Task: estimate the HISS result for the (001) surface of BaCu2Se2 (space group Pnma) (10.6 Å film).
Answer: VBM depth below vacuum 3.67 eV

Q: What does PBEsol give for a tetragonal RaAgPoF(100) slab (space group P4/nmm) (t_film = 9.4 Å)?
A: The VBM depth below vacuum is 3.52 eV.